GeS2 (amorphous), reaction Ge-S + H2 → Ge-H + H-S of one molecule with one Ge-S bond, for one 2.14 Å Ge–S bond selected for low product energy, attacked Ge coordinated by 3 S, leaving S by 2 Ge, Ge–S–Ge angle 104°
functional: PBE0-D3(BJ) on r²SCAN+rVV10 geometries
remark: a learned potential made the glass
calculated Eg(Γ) before the molecule arrives: 2.79 eV
calculated Γ-point electronic gap of the cell in the initial state (molecule in place, not yet reacted): 2.79 eV

amorphous SiO2 with one OH group per six Si atoms (Si36O75H6 model), reaction Si-OH + H2S → Si-SH + H2O of one molecule with one Si-OH bond, single site chosen for low TS energy, bond length: 1.61 Å, attacked Si coordination: 4 O, leaving O coordination: 1 H + 1 Si, bond angle at that O: 125°
functional: r²SCAN+rVV10
remark: the glass is a bond-switching model; the highest of 2 saddles
calculated Γ-point band gap of the cell at the transition state: 4.14 eV

Si28B6P4O75 model of BPSG with three B and two P for every 14 Si, reaction Si-O + HBr → Si-Br + H-O of one molecule with one Si-O bond, one site chosen for a low-lying TS, d(Si–O) = 1.62 Å, ∠Si–O–Si = 137°, 4 O on the attacked Si, 2 Si on the leaving O
functional: PBE0-D3(BJ) on r²SCAN+rVV10 geometries
remark: the glass is a bond-switching model
calculated Eg(Γ) before the molecule arrives: 7.73 eV
calculated Γ-point electronic gap of the cell in the initial state (molecule in place, not yet reacted): 7.39 eV
calculated Γ-point band gap of the cell at the transition state: 7.52 eV
calculated zone-centre energy gap of the cell at the product geometry: 7.74 eV

hydrogenated amorphous silicon carbide (SiC:H) with 42% H (modelled as Si40C44H60), reaction Si-H + H2S → Si-SH + H2 of one molecule with one Si-H bond, at one 1.51 Å bond picked as typical, with the attacked Si bonded to 1 H and 3 C, and the leaving H to 1 Si
functional: PBE0-D3(BJ) on r²SCAN+rVV10 geometries
remark: the glass is a bond-switching model
calculated Eg(Γ) before the molecule arrives: 4.57 eV
calculated Γ-point electronic gap of the cell in the initial state (molecule in place, not yet reacted): 4.54 eV
calculated Γ-point band gap of the cell at the transition state: 4.29 eV
calculated zone-centre energy gap of the cell at the product geometry: 4.53 eV

hybrid organosilica glass (SiCOH) with CH2 substituted for one in four bridging oxygens (simulation cell Si32C16O48H32), reaction Si-C + CH3OH → Si-OCH3 + H-C of one molecule with one Si-C bond, single typical site: bond length 1.88 Å, Si under attack with 2 O and 2 C neighbors, departing C with 2 H and 2 Si neighbors and angles to the bond of 107°, 108° and 118°
functional: r²SCAN+rVV10
remark: the glass is a bond-switching model
calculated Eg(Γ) before the molecule arrives: 5.43 eV
calculated Γ-point electronic gap of the cell in the initial state (molecule in place, not yet reacted): 5.01 eV
calculated Γ-point band gap of the cell at the transition state: 5.13 eV
calculated zone-centre energy gap of the cell at the product geometry: 5.33 eV

amorphous GeSe, reaction Ge-Se + H2O → Ge-OH + H-Se of one molecule with one Ge-Se bond, at one 2.52 Å bond picked for a low transition state, with the attacked Ge bonded to 3 Se, and the leaving Se to 2 Ge at an angle of 89° to the bond
functional: PBE0-D3(BJ) on r²SCAN+rVV10 geometries
remark: a learned potential made the glass; the attacked bond doesn't fully break
calculated zone-centre energy gap of the cell at the product geometry: 1.90 eV

amorphous HfSiO4, reaction Si-O + NH3 → Si-NH2 + H-O of one molecule with one Si-O bond, at one 1.62 Å bond picked as typical, with the attacked Si bonded to 4 O, and the leaving O to 2 Si at an angle of 133° to the bond
functional: PBE0-D3(BJ) on r²SCAN+rVV10 geometries
remark: a learned potential made the glass
calculated Eg(Γ) before the molecule arrives: 6.57 eV
calculated Γ-point electronic gap of the cell in the initial state (molecule in place, not yet reacted): 6.48 eV

La2Si2O7 (amorphous), reaction Si-O + H2 → Si-H + H-O of one molecule with one Si-O bond, at a representative 1.63 Å Si–O bond, with the attacked Si coordinated by 4 O, and the leaving O by 1 Si and 2 La at 103° and 134° to that bond
functional: PBE0-D3(BJ) on r²SCAN+rVV10 geometries
remark: a learned potential made the glass
calculated Eg(Γ) before the molecule arrives: 6.68 eV
calculated Γ-point electronic gap of the cell in the initial state (molecule in place, not yet reacted): 6.69 eV
calculated zone-centre energy gap of the cell at the product geometry: 6.63 eV

hydrogenated amorphous carbon (a-C:H) with 36% H (modelled as C96H54), reaction C=C + HBr → C(Br)-CH of one molecule with one C=C bond, at one 1.34 Å bond picked as typical, with the attacked C bonded to 1 H and 2 C, and the double bond's other C to 3 C at angles of 114° and 123° to the bond
functional: PBE0-D3(BJ) on r²SCAN+rVV10 geometries
remark: the glass is a bond-switching model
calculated Eg(Γ) before the molecule arrives: 4.30 eV
calculated zone-centre energy gap of the cell at the product geometry: 4.29 eV

Y2Si2O7 (amorphous), reaction Si-O + HF → Si-F + H-O of one molecule with one Si-O bond, for one representative 1.64 Å Si–O bond, attacked Si coordinated by 4 O, leaving O by 2 Si, Si–O–Si angle 134°
functional: PBE0-D3(BJ) on r²SCAN+rVV10 geometries
remark: a learned potential made the glass; leaves out any barrier to the bond's final parting
calculated Γ-point band gap of the cell at the transition state: 6.86 eV

amorphous Na2Si2O5, reaction Si-O + HF → Si-F + H-O of one molecule with one Si-O bond, at one 1.58 Å bond picked for a low product, with the attacked Si bonded to 4 O, and the leaving O to 1 Si and 3 Na at angles of 98°, 104° and 114° to the bond
functional: r²SCAN+rVV10
remark: a learned potential made the glass
calculated Eg(Γ) before the molecule arrives: 4.21 eV

Si4O5N2 (amorphous), reaction Si-N + H2 → Si-H + H-N of one molecule with one Si-N bond, one representative bond, length 1.71 Å, reacting Si center with 1 O and 3 N neighbors, departing N with 3 Si at 113° and 119° relative to the bond
functional: PBE0-D3(BJ) on r²SCAN+rVV10 geometries
remark: a learned potential made the glass; the attacked bond doesn't fully break
calculated Γ-point band gap of the cell at the transition state: 5.98 eV
calculated zone-centre energy gap of the cell at the product geometry: 5.90 eV

As2Se3 (amorphous), reaction As-As + HF → As-F + H-As of one molecule with one As-As bond, bond length 2.52 Å at one typical site, As under attack bonded to 2 Se and 1 As, leaving As to 2 Se and 1 As, inclined 93° and 106° to the bond
functional: PBE0-D3(BJ) on r²SCAN+rVV10 geometries
remark: a learned potential made the glass; the highest of 3 saddles; a higher saddle may lie on the way
calculated Γ-point band gap of the cell at the transition state: 2.54 eV

La2Hf2O7 (amorphous), reaction La-O + H2O → La-OH + H-O of one molecule with one La-O bond, 2.5 Å bond (low-product choice), La attacked with 7 O neighbours, leaving O with 2 Hf and 1 La neighbours at 105° and 108° to the bond
functional: r²SCAN+rVV10
remark: a learned potential made the glass; the attacked bond doesn't fully break
calculated Γ-point band gap of the cell at the transition state: 3.93 eV
calculated zone-centre energy gap of the cell at the product geometry: 4.21 eV